Relaxed structures from a DFT study of Ge on Si's site near the interface of SiO2 on Si0.5Ge0.5(001) strained to Si

They can include metastable forms and reference structures, such as a clean host or a free molecule. Learned potentials proposed many of the starting structures, and made any amorphous part.

A periodic cell (Ge45H6O69Si88, charge -2), relaxed in r2SCAN:
208
Lattice="10.8886 0 0 0 10.8886 0 0.5626 0.159 30.5215" pbc="T T T"
O 2.86 8.155 0.115
O 8.384 2.661 0.241
Si 1.689 7.088 0.604
Si 3.923 9.312 0.646
Si 1.321 1.242 0.737
Si 4.379 4.139 0.665
Si 7.283 1.547 0.777
Si 7.492 7.354 0.783
Si 9.12 9.1 0.759
Si 9.443 3.775 0.859
Si 2.783 5.393 1.88
Si 8.307 5.486 1.995
Ge 0.128 8.236 1.965
Ge 5.61 8.234 1.957
Si 2.807 10.868 2.015
Ge 5.72 2.799 2.062
Si 8.269 10.813 2.121
Ge 0.1 2.63 2.193
Ge 4.194 6.764 3.319
Ge 4.213 1.384 3.372
Si 1.532 4.078 3.406
Ge 9.705 6.789 3.432
Si 1.488 9.544 3.438
Si 7.029 4.158 3.479
Si 6.879 9.55 3.493
Ge 9.604 1.259 3.573
Si 2.87 8.175 4.745
Si 2.886 2.768 4.789
Ge 5.56 5.426 4.834
Si 8.303 8.196 4.785
Si 8.316 2.771 4.859
Ge 0.166 5.385 4.857
Ge 0.143 10.798 4.932
Ge 5.531 10.886 4.879
Ge 1.556 1.376 6.226
Si 4.194 4.077 6.238
Ge 1.575 6.805 6.219
Ge 6.989 6.821 6.226
Si 4.15 9.497 6.225
Ge 6.971 1.388 6.253
Si 9.661 4.055 6.268
Si 9.605 9.474 6.273
Si 2.87 5.405 7.635
Si 8.298 5.394 7.611
Ge 0.151 8.169 7.633
Ge 5.58 8.211 7.627
Si 2.838 10.838 7.622
Si 8.287 10.85 7.634
Ge 0.164 2.74 7.662
Ge 5.586 2.773 7.651
Ge 4.178 1.35 9.009
Ge 9.644 6.762 9.023
Si 1.52 9.518 9.043
Si 6.959 9.54 9.049
Ge 9.631 1.341 9.058
Si 1.56 4.071 9.052
Si 6.996 4.087 9.053
Ge 4.201 6.801 9.054
Si 2.896 2.743 10.441
Ge 11.041 5.373 10.44
Si 2.862 8.209 10.44
Si 8.307 8.17 10.385
Ge 5.557 10.876 10.429
Si 8.314 2.756 10.458
Ge 5.613 5.406 10.46
Ge 11.029 10.828 10.467
Ge 1.577 1.342 11.843
Ge 1.56 6.764 11.83
Si 9.605 9.467 11.814
Si 4.174 9.565 11.841
Ge 6.928 1.392 11.855
Si 4.234 4.061 11.859
Si 9.671 4.06 11.873
Ge 7.022 6.804 11.858
Ge 11.086 2.729 13.243
Si 2.924 5.399 13.235
Ge 10.977 8.106 13.193
Ge 5.601 8.248 13.184
Si 8.223 10.789 13.152
Si 8.352 5.406 13.273
Si 2.878 10.873 13.307
Ge 5.586 2.795 13.359
Ge 9.605 1.24 14.47
Si 1.479 9.426 14.539
Si 1.613 4.071 14.639
Ge 4.277 6.848 14.61
Si 7.042 4.149 14.741
Si 6.932 9.535 14.667
Ge 4.19 1.394 14.803
Ge 9.654 6.774 14.751
Si 10.948 10.714 15.811
Si 8.4 2.655 15.95
Si 2.822 8.168 15.961
Ge 11.153 5.387 16.079
Ge 5.84 5.722 16.106
Si 8.3 8.25 16.073
Si 3.061 3.003 16.187
Ge 5.642 10.893 16.166
O 1.112 0.922 16.446
Si 10.11 3.602 17.228
Si 4.257 4.611 17.339
Si 3.999 9.609 17.348
Si 7.347 1.163 17.407
Si 1.855 6.576 17.385
Si 9.478 9.768 17.36
Si 0.846 1.989 17.632
O 2.341 2.629 17.683
Ge 6.965 7.197 17.766
O 3.093 5.633 17.924
O 8.443 10.932 17.93
H 3.087 10.553 18.056
O 5.039 3.974 18.629
H 9.695 3.961 18.6
O 6.842 2.009 18.722
O 1.139 7.2 18.72
O 10.028 8.97 18.702
O 0.391 1.068 18.899
Si 5.361 8.567 18.884
Si 6.355 3.409 19.365
O 7.578 4.482 19.423
Si 10.664 7.668 19.436
O 9.619 6.416 19.475
Si 8.03 6.042 19.641
O 5.964 9.856 19.752
O 4.772 7.553 20.057
Ge 10.933 1.251 20.574
O 5.889 3.121 20.878
O 11.066 8.122 20.945
O 9.233 1.221 20.992
O 0.688 2.791 21.012
O 7.766 6.334 21.244
Si 5.64 10.43 21.231
O 4.652 0.818 21.269
O 0.786 10.747 21.322
O 3.286 3.021 21.481
Si 4.736 2.374 21.714
Si 4.586 7.704 21.658
O 1.634 5.046 21.883
Si 10.943 9.418 21.899
O 7.018 10.902 21.911
Si 1.802 3.424 21.989
O 3.064 7.324 22.048
Si 8.582 0.25 22.126
O 4.928 9.236 22.073
O 9.357 9.718 22.094
O 5.548 6.711 22.489
Si 7.04 6.126 22.678
Si 2.365 6.112 22.849
O 6.996 4.567 23.143
O 5.209 2.547 23.258
O 0.744 9.137 23.324
O 1.481 2.85 23.467
O 8.78 0.924 23.576
O 3.502 5.256 23.622
O 7.739 6.966 23.88
O 1.37 6.689 23.976
Si 6.215 3.505 24.096
H 1.935 3.206 24.239
Si 0.671 8.045 24.504
O 10.04 7.697 24.834
O 7.224 2.553 24.922
Si 8.105 1.198 25.011
O 5.354 4.352 25.175
Si 3.932 5.109 25.165
Si 8.58 7.202 25.243
O 7.189 10.802 25.431
O 2.752 4.191 25.801
O 4.05 6.562 25.848
O 1.379 8.623 25.814
O 9.325 1.438 26.04
O 8.686 5.798 26.054
O 7.955 8.369 26.186
O 5.439 8.826 26.209
Si 6.879 9.558 26.438
H 2.851 10.595 26.389
O 0.772 2.678 26.654
Si 4.56 7.656 26.934
Si 2.163 9.437 26.973
Si 2.045 3.564 27.119
Si 10.173 2.229 27.162
O 9.378 3.607 27.499
Si 8.977 5.182 27.531
O 3.269 8.393 27.576
O 3.138 2.627 27.844
O 5.297 4.168 27.929
O 6.911 10.182 27.932
O 5.448 6.841 28.02
O 1.626 4.784 28.074
O 1.113 9.959 28.082
O 10.2 6.036 28.193
O 5.39 1.46 28.253
O 10.373 1.181 28.379
O 7.617 5.333 28.379
Si 4.585 2.832 28.541
Si 6.031 5.451 28.63
Si 6.162 0.243 29.02
Si 0.594 5.536 29.073
Si 11.03 10.763 29.107
O 9.915 9.745 29.689
O 1.42 6.726 29.78
O 5.097 10.222 29.828
H 7.736 7.283 29.875
O 7.254 0.94 29.971
O 4.438 3.134 30.119
O 10.913 4.463 30.118
H 2.445 2.288 30.24
O 5.734 5.394 30.22
O 0.955 0.343 30.407

A periodic cell (Ge45H6O69Si88, charge -1, net moment 1 μB), relaxed in r2SCAN:
208
Lattice="10.8886 0 0 0 10.8886 0 0.5626 0.159 30.5215" pbc="T T T"
O 2.86 8.152 0.127
O 8.381 2.659 0.247
Si 1.688 7.08 0.594
Si 3.927 9.311 0.639
Si 1.317 1.235 0.725
Si 4.382 4.137 0.651
Si 7.282 1.54 0.769
Si 9.445 3.775 0.847
Si 7.494 7.346 0.771
Si 9.127 9.096 0.752
Si 2.789 5.391 1.878
Si 8.309 5.486 1.995
Ge 0.132 8.228 1.963
Ge 5.615 8.227 1.951
Si 2.808 10.869 2.011
Ge 5.718 2.794 2.055
Si 8.274 10.813 2.118
Ge 0.104 2.631 2.184
Ge 4.199 6.761 3.314
Ge 4.215 1.382 3.366
Si 1.532 4.078 3.404
Ge 9.708 6.785 3.43
Si 1.488 9.543 3.433
Si 7.024 4.154 3.474
Si 6.879 9.549 3.489
Ge 9.613 1.259 3.563
Si 2.873 8.172 4.744
Si 2.889 2.764 4.789
Ge 5.559 5.427 4.832
Si 8.305 8.192 4.789
Si 8.32 2.765 4.855
Ge 0.169 5.388 4.856
Ge 0.144 10.8 4.929
Ge 5.532 10.889 4.876
Ge 1.554 1.376 6.224
Ge 6.969 1.389 6.25
Si 4.195 4.078 6.238
Ge 1.574 6.809 6.217
Ge 6.983 6.82 6.223
Si 4.153 9.501 6.221
Si 9.663 4.058 6.263
Si 9.609 9.477 6.272
Si 2.872 5.412 7.638
Si 8.301 5.399 7.614
Ge 0.152 8.168 7.637
Ge 5.581 8.211 7.628
Si 2.84 10.843 7.622
Si 8.291 10.856 7.638
Ge 0.164 2.74 7.662
Ge 5.588 2.772 7.653
Ge 4.18 1.353 9.009
Ge 9.649 6.762 9.025
Si 1.518 9.523 9.044
Si 6.957 9.543 9.049
Ge 9.636 1.344 9.06
Si 1.557 4.074 9.051
Si 6.994 4.09 9.055
Ge 4.206 6.804 9.055
Si 2.896 2.744 10.442
Ge 11.04 5.376 10.444
Si 2.863 8.21 10.444
Si 8.307 8.169 10.387
Ge 5.556 10.884 10.434
Si 8.315 2.756 10.462
Ge 5.612 5.413 10.464
Ge 11.03 10.835 10.471
Ge 1.573 1.35 11.847
Ge 1.554 6.771 11.833
Si 9.604 9.473 11.813
Si 4.177 9.568 11.848
Ge 6.924 1.399 11.857
Si 4.232 4.067 11.862
Si 9.672 4.064 11.878
Ge 7.019 6.81 11.862
Si 2.921 5.408 13.242
Ge 10.973 8.109 13.197
Ge 5.6 8.248 13.192
Si 8.22 10.796 13.155
Ge 11.082 2.728 13.253
Si 8.353 5.413 13.279
Si 2.878 10.881 13.313
Ge 5.583 2.797 13.362
Ge 9.601 1.243 14.477
Si 1.475 9.43 14.541
Si 1.608 4.076 14.643
Ge 4.279 6.85 14.616
Si 7.037 4.151 14.742
Si 6.93 9.538 14.669
Ge 4.193 1.396 14.806
Ge 9.654 6.778 14.756
Si 10.95 10.723 15.82
Si 8.396 2.658 15.957
Si 2.82 8.169 15.964
Ge 11.149 5.389 16.086
Ge 5.837 5.723 16.114
Si 8.297 8.252 16.08
Si 3.058 3.003 16.192
Ge 5.637 10.893 16.172
O 1.113 0.936 16.442
Si 10.107 3.604 17.237
Si 4.255 4.609 17.347
Si 7.341 1.167 17.414
Si 1.851 6.579 17.391
Si 3.993 9.611 17.354
Si 9.479 9.77 17.368
Si 0.843 1.992 17.641
O 2.338 2.636 17.685
Ge 6.961 7.202 17.772
O 3.088 5.633 17.916
O 8.438 10.933 17.923
H 3.073 10.56 18.043
O 5.036 3.972 18.632
H 9.687 3.968 18.605
O 6.837 2.01 18.725
O 1.137 7.204 18.72
O 10.029 8.971 18.703
O 0.382 1.065 18.896
Si 5.355 8.572 18.894
Si 6.353 3.41 19.373
O 7.575 4.485 19.412
Si 10.663 7.669 19.443
O 9.617 6.418 19.468
Si 8.031 6.041 19.645
O 5.959 9.862 19.749
O 4.769 7.553 20.057
Ge 10.936 1.249 20.579
O 5.891 3.126 20.884
O 11.064 8.12 20.949
O 9.237 1.22 20.992
O 0.699 2.79 20.994
O 7.764 6.331 21.242
Si 5.64 10.433 21.234
O 4.655 0.823 21.269
O 0.792 10.743 21.316
O 3.29 3.027 21.483
Si 4.738 2.377 21.721
Si 4.583 7.704 21.661
O 1.631 5.045 21.882
Si 10.947 9.418 21.905
O 7.022 10.899 21.907
Si 1.802 3.424 21.985
O 3.062 7.323 22.047
Si 8.585 0.251 22.129
O 4.927 9.236 22.07
O 9.361 9.72 22.097
O 5.549 6.71 22.487
Si 7.039 6.125 22.68
Si 2.364 6.11 22.849
O 6.998 4.566 23.144
O 5.213 2.546 23.263
O 0.75 9.136 23.327
O 1.472 2.842 23.457
O 8.779 0.928 23.577
O 3.504 5.253 23.618
O 7.741 6.967 23.876
O 1.374 6.687 23.98
Si 6.219 3.506 24.101
H 1.928 3.188 24.231
Si 0.673 8.043 24.506
O 10.042 7.696 24.834
O 7.227 2.555 24.929
Si 8.104 1.197 25.012
O 5.356 4.355 25.177
Si 3.932 5.107 25.162
Si 8.582 7.201 25.239
O 7.188 10.8 25.429
O 2.753 4.184 25.797
O 4.044 6.558 25.85
O 1.378 8.621 25.819
O 9.323 1.43 26.046
O 8.686 5.793 26.049
O 7.956 8.364 26.186
O 5.438 8.822 26.206
Si 6.879 9.553 26.431
H 2.85 10.596 26.391
O 0.772 2.671 26.653
Si 4.558 7.654 26.93
Si 2.166 9.436 26.972
Si 2.046 3.557 27.111
Si 10.173 2.225 27.161
O 9.38 3.603 27.502
Si 8.978 5.179 27.523
O 3.272 8.394 27.58
O 3.138 2.621 27.841
O 5.3 4.164 27.929
O 6.912 10.174 27.93
O 5.447 6.84 28.02
O 1.631 4.776 28.073
O 1.118 9.956 28.089
O 10.2 6.033 28.189
O 5.395 1.459 28.255
O 10.375 1.181 28.385
O 7.621 5.333 28.379
Si 4.585 2.83 28.534
Si 6.034 5.45 28.622
Si 6.165 0.238 29.011
Si 0.596 5.532 29.06
Si 11.029 10.759 29.102
O 9.912 9.739 29.688
O 1.421 6.721 29.776
O 5.099 10.22 29.826
H 7.745 7.279 29.863
O 7.258 0.925 29.971
O 4.432 3.131 30.116
O 10.917 4.463 30.116
H 2.44 2.274 30.222
O 5.739 5.392 30.216
O 0.943 0.328 30.419

A periodic cell (Ge45H6O69Si88), relaxed in r2SCAN:
208
Lattice="10.8886 0 0 0 10.8886 0 0.5626 0.159 30.5215" pbc="T T T"
O 2.874 8.165 0.131
O 8.392 2.675 0.245
Si 4.396 4.152 0.631
Si 1.7 7.09 0.578
Si 3.944 9.327 0.623
Si 1.326 1.245 0.706
Si 9.145 9.109 0.738
Si 7.293 1.551 0.753
Si 9.461 3.791 0.828
Si 7.508 7.357 0.752
Si 2.806 5.405 1.868
Ge 5.631 8.239 1.937
Ge 5.73 2.807 2.039
Si 8.324 5.504 1.985
Ge 0.147 8.238 1.953
Si 2.822 10.885 1.999
Si 8.289 10.83 2.107
Ge 0.122 2.649 2.168
Ge 4.216 6.775 3.3
Ge 4.231 1.397 3.353
Si 1.544 4.096 3.395
Ge 9.724 6.8 3.42
Si 1.499 9.56 3.422
Ge 9.634 1.276 3.546
Si 7.033 4.168 3.462
Si 6.891 9.564 3.477
Si 2.889 8.187 4.736
Si 2.903 2.777 4.783
Si 8.336 2.775 4.845
Ge 0.183 5.41 4.848
Ge 5.571 5.445 4.822
Si 8.32 8.204 4.785
Ge 0.158 10.82 4.919
Ge 5.546 10.91 4.865
Ge 1.563 1.393 6.214
Ge 6.979 1.407 6.24
Si 4.211 4.096 6.23
Ge 1.584 6.83 6.209
Ge 6.989 6.836 6.213
Si 4.169 9.523 6.211
Si 9.678 4.078 6.25
Si 9.627 9.497 6.264
Si 2.888 5.436 7.635
Si 8.317 5.422 7.611
Ge 0.167 8.185 7.635
Ge 5.594 8.227 7.624
Si 2.855 10.868 7.618
Si 8.307 10.88 7.636
Ge 0.178 2.756 7.656
Ge 5.603 2.788 7.65
Ge 4.196 1.373 9.005
Si 1.566 4.095 9.046
Ge 9.667 6.78 9.023
Si 1.529 9.544 9.04
Si 6.967 9.563 9.044
Ge 9.654 1.363 9.057
Si 7.003 4.112 9.052
Ge 4.224 6.824 9.052
Si 2.908 2.762 10.44
Ge 11.053 5.398 10.444
Si 2.877 8.227 10.443
Si 8.32 8.186 10.386
Ge 5.57 10.909 10.436
Si 8.329 2.774 10.462
Ge 5.625 5.437 10.466
Ge 11.045 10.861 10.471
Ge 1.584 1.376 11.849
Ge 1.562 6.796 11.832
Si 9.617 9.497 11.809
Si 4.194 9.589 11.849
Ge 6.933 1.423 11.857
Si 4.245 4.09 11.86
Si 9.686 4.084 11.878
Ge 7.029 6.834 11.864
Si 2.933 5.435 13.245
Ge 10.982 8.13 13.198
Ge 5.612 8.266 13.197
Si 8.231 10.822 13.155
Ge 11.092 2.746 13.259
Si 8.367 5.437 13.282
Si 2.892 10.906 13.314
Ge 5.593 2.817 13.363
Ge 9.612 1.264 14.48
Si 1.487 9.452 14.54
Si 1.619 4.098 14.645
Ge 4.294 6.87 14.619
Si 7.048 4.172 14.741
Si 6.943 9.559 14.669
Ge 4.208 1.415 14.807
Ge 9.668 6.8 14.758
Si 10.965 10.747 15.823
Si 8.407 2.679 15.959
Si 2.832 8.188 15.964
Ge 11.159 5.408 16.089
Ge 5.851 5.744 16.119
Si 8.31 8.272 16.082
Si 3.069 3.021 16.195
Ge 5.648 10.91 16.174
O 1.127 0.965 16.432
Si 10.118 3.624 17.241
Si 4.269 4.625 17.35
Si 7.351 1.187 17.416
Si 1.862 6.601 17.393
Si 4.003 9.631 17.355
Si 9.495 9.791 17.372
Si 0.855 2.011 17.644
O 2.349 2.657 17.684
Ge 6.975 7.225 17.775
O 3.1 5.651 17.906
O 8.45 10.953 17.913
H 3.078 10.586 18.028
O 5.05 3.99 18.631
H 9.696 3.992 18.605
O 6.847 2.03 18.722
O 1.15 7.227 18.718
O 10.045 8.99 18.699
O 0.386 1.076 18.887
Si 5.366 8.595 18.897
Si 6.367 3.431 19.376
O 7.588 4.506 19.398
Si 10.677 7.689 19.447
O 9.631 6.438 19.458
Si 8.047 6.058 19.646
O 5.97 9.887 19.74
O 4.782 7.571 20.051
Ge 10.953 1.266 20.576
O 5.909 3.146 20.885
O 11.078 8.14 20.949
O 9.254 1.242 20.987
O 0.724 2.811 20.964
O 7.778 6.348 21.237
Si 5.655 10.455 21.231
O 4.67 0.844 21.262
O 0.811 10.76 21.308
O 3.309 3.051 21.475
Si 4.752 2.397 21.721
Si 4.596 7.722 21.659
O 1.644 5.066 21.869
Si 10.964 9.44 21.906
O 7.039 10.921 21.897
Si 1.817 3.445 21.969
O 3.075 7.343 22.038
Si 8.601 0.273 22.125
O 4.944 9.255 22.061
O 9.379 9.743 22.094
O 5.562 6.727 22.479
Si 7.051 6.141 22.678
Si 2.377 6.128 22.84
O 7.012 4.583 23.14
O 5.227 2.563 23.262
O 0.767 9.157 23.327
O 1.476 2.855 23.435
O 8.792 0.952 23.572
O 3.517 5.271 23.608
O 7.754 6.986 23.869
O 1.388 6.704 23.972
Si 6.233 3.524 24.099
H 1.932 3.192 24.213
Si 0.688 8.059 24.501
O 10.057 7.711 24.829
O 7.239 2.574 24.931
Si 8.114 1.214 25.007
O 5.369 4.376 25.173
Si 3.943 5.123 25.151
Si 8.597 7.217 25.231
O 7.198 10.816 25.42
O 2.767 4.195 25.784
O 4.05 6.572 25.847
O 1.392 8.632 25.819
O 9.33 1.44 26.047
O 8.698 5.808 26.041
O 7.969 8.378 26.18
O 5.45 8.836 26.195
Si 6.891 9.566 26.416
H 2.86 10.615 26.387
O 0.784 2.682 26.645
Si 4.569 7.67 26.92
Si 2.181 9.451 26.965
Si 2.059 3.569 27.094
Si 10.184 2.239 27.153
O 9.396 3.619 27.501
Si 8.99 5.193 27.511
O 3.289 8.413 27.579
O 3.149 2.635 27.833
O 5.312 4.18 27.923
O 6.924 10.185 27.919
O 5.46 6.858 28.014
O 1.646 4.789 28.06
O 1.135 9.968 28.09
O 10.21 6.05 28.185
O 5.41 1.477 28.25
O 10.39 1.2 28.386
O 7.636 5.348 28.375
Si 4.595 2.845 28.52
Si 6.048 5.467 28.607
Si 6.179 0.251 28.993
Si 0.611 5.545 29.041
Si 11.041 10.773 29.091
O 9.921 9.752 29.68
O 1.435 6.733 29.767
H 7.764 7.292 29.843
O 5.112 10.236 29.817
O 7.272 0.929 29.964
O 4.439 3.146 30.107
O 10.938 4.479 30.107
H 2.448 2.277 30.199
O 5.755 5.409 30.207
O 0.945 0.331 30.423

A periodic cell (Ge45H6O69Si88), relaxed in r2SCAN:
208
Lattice="10.8886 0 0 0 10.8886 0 0.5626 0.159 30.5215" pbc="T T T"
O 2.848 8.141 0.135
O 8.368 2.656 0.246
Si 4.344 4.13 0.625
Si 1.669 7.071 0.583
Si 3.92 9.298 0.641
Si 1.309 1.211 0.694
Si 7.263 1.536 0.752
Si 9.431 3.772 0.845
Si 7.487 7.34 0.77
Si 9.126 9.091 0.756
Si 2.771 5.384 1.878
Ge 5.707 2.806 2.034
Si 8.306 5.489 2.004
Ge 0.131 8.228 1.969
Ge 5.611 8.218 1.956
Si 2.808 10.872 2.006
Si 8.264 10.819 2.113
Ge 0.097 2.613 2.165
Ge 4.194 6.754 3.312
Ge 4.218 1.39 3.357
Si 1.518 4.069 3.4
Ge 9.71 6.789 3.435
Si 1.487 9.554 3.437
Si 7.011 4.158 3.474
Si 6.875 9.551 3.49
Ge 9.611 1.261 3.559
Si 2.882 8.183 4.749
Si 2.895 2.771 4.791
Ge 5.561 5.442 4.84
Si 8.314 8.201 4.801
Si 8.326 2.772 4.858
Ge 0.176 5.401 4.858
Ge 0.151 10.822 4.936
Ge 5.541 10.91 4.874
Ge 1.562 1.398 6.235
Si 4.204 4.091 6.244
Ge 1.579 6.824 6.221
Ge 6.985 6.837 6.231
Si 4.169 9.523 6.224
Ge 6.976 1.405 6.255
Si 9.672 4.078 6.265
Si 9.625 9.495 6.281
Si 2.892 5.442 7.65
Si 8.323 5.431 7.629
Ge 5.602 8.24 7.644
Si 2.863 10.874 7.636
Ge 0.187 2.776 7.679
Ge 5.607 2.793 7.664
Ge 0.173 8.188 7.652
Si 8.315 10.887 7.652
Ge 4.21 1.38 9.027
Ge 9.677 6.79 9.046
Ge 9.67 1.373 9.069
Si 1.575 4.121 9.078
Si 7.012 4.119 9.066
Ge 4.231 6.831 9.065
Si 1.541 9.55 9.057
Si 6.982 9.575 9.069
Si 8.344 8.205 10.415
Si 2.929 2.78 10.457
Si 8.353 2.791 10.471
Ge 11.077 5.441 10.489
Ge 5.644 5.455 10.477
Si 2.896 8.239 10.462
Ge 5.597 10.929 10.465
Ge 11.066 10.877 10.484
Si 9.647 9.523 11.837
Ge 1.608 1.391 11.861
Ge 6.978 1.443 11.881
Si 4.267 4.115 11.875
Si 9.706 4.104 11.893
Ge 7.048 6.848 11.881
Ge 1.578 6.855 11.895
Si 4.22 9.597 11.865
Ge 5.642 8.283 13.223
Si 8.282 10.85 13.194
Ge 11.113 2.76 13.266
Si 2.955 5.457 13.267
Si 8.4 5.468 13.3
Ge 11.031 8.235 13.285
Si 2.926 10.923 13.322
Ge 5.647 2.857 13.364
Ge 9.682 1.272 14.529
Si 1.642 4.1 14.647
Ge 4.314 6.894 14.642
Si 1.521 9.582 14.664
Si 6.99 9.571 14.692
Ge 4.275 1.423 14.769
Si 7.098 4.196 14.766
Ge 9.706 6.837 14.771
Si 8.486 2.714 15.973
Si 2.863 8.222 15.999
Si 11.059 10.928 16.02
Si 3.125 3 16.135
Ge 0.299 5.425 16.078
Ge 5.88 5.765 16.136
Si 8.363 8.3 16.123
Ge 5.698 10.938 16.174
O 1.017 1.22 16.721
Si 10.15 3.694 17.296
Si 4.275 4.625 17.314
Si 7.407 1.217 17.405
Si 1.871 6.612 17.396
Si 4.042 9.679 17.365
Si 9.544 9.825 17.425
O 2.594 2.639 17.669
Ge 6.985 7.249 17.789
O 3.107 5.647 17.891
Si 1.008 2.329 18.042
H 3.107 10.637 18.022
O 8.475 10.974 17.962
H 9.529 4.236 18.506
O 5.038 4 18.622
O 6.875 2.058 18.704
O 1.138 7.204 18.739
O 10.064 9.013 18.779
Si 5.36 8.593 18.903
O 0.497 1.085 19.08
Si 6.349 3.434 19.359
O 1.222 3.446 19.5
O 7.542 4.528 19.478
O 9.597 6.441 19.491
Si 10.667 7.664 19.468
Si 8.011 6.082 19.678
O 5.994 9.826 19.822
O 4.698 7.561 20.019
Ge 10.867 1.052 20.685
O 5.871 3.076 20.853
Si 1.81 3.583 20.939
O 9.172 1.094 21.041
O 11.048 8.033 21.007
O 4.611 0.773 21.273
O 3.245 2.98 21.318
O 7.753 6.378 21.282
Si 5.591 10.376 21.289
O 0.742 10.617 21.488
Si 4.5 7.655 21.625
Si 4.696 2.344 21.652
O 0.71 2.446 21.739
O 1.582 4.988 21.687
O 2.983 7.241 22.004
Si 10.881 9.271 22.016
O 6.948 10.829 22.038
O 4.83 9.181 22.082
Si 8.522 0.133 22.207
O 9.293 9.598 22.166
O 5.459 6.632 22.418
H 0.894 2.16 22.646
Si 6.957 6.093 22.67
Si 2.299 5.986 22.755
O 6.944 4.518 23.084
O 5.093 2.55 23.207
O 0.682 8.998 23.438
O 3.422 5.135 23.534
O 8.811 0.857 23.615
O 1.252 6.492 23.87
O 7.549 6.912 23.94
Si 6.145 3.47 24.041
Si 0.576 7.807 24.521
O 7.154 2.493 24.839
O 9.928 7.476 24.751
Si 8.065 1.17 25.018
O 5.302 4.324 25.124
Si 3.872 5.072 25.085
Si 8.464 7.11 25.257
O 7.168 10.767 25.433
O 4.026 6.558 25.709
O 2.714 4.213 25.803
O 1.238 8.272 25.902
O 9.264 1.456 26.057
O 8.559 5.719 26.094
H 2.633 10.371 26.142
O 7.948 8.333 26.196
O 5.423 8.797 26.171
Si 6.859 9.517 26.431
O 0.731 2.669 26.629
Si 4.535 7.605 26.842
Si 2.057 9.255 26.903
Si 2.015 3.552 27.088
Si 10.148 2.212 27.175
O 3.251 8.328 27.522
O 9.355 3.575 27.564
Si 8.93 5.144 27.565
O 3.104 2.605 27.818
O 5.298 4.112 27.906
O 5.425 6.776 27.919
O 6.889 10.142 27.928
O 1.074 9.868 28.035
O 1.595 4.753 28.076
O 5.355 1.421 28.245
O 10.165 6.021 28.181
O 10.382 1.135 28.364
Si 4.552 2.798 28.513
O 7.596 5.298 28.456
Si 5.995 5.416 28.595
Si 6.146 0.216 29.002
Si 0.57 5.529 29.049
Si 11.036 10.707 29.069
O 9.908 9.72 29.691
O 1.399 6.721 29.765
O 5.093 10.199 29.832
H 7.738 7.275 29.861
O 7.24 0.919 29.955
O 4.409 3.111 30.099
O 10.895 4.475 30.123
H 2.416 2.278 30.209
O 5.647 5.41 30.181
O 0.997 0.273 30.36
